CdSnS2 in C2/m, no. 12
functional: DFT-r2SCAN
remark: without LO-TO splitting
maximum zone-center phonon frequency (no LO-TO splitting): 246 cm-1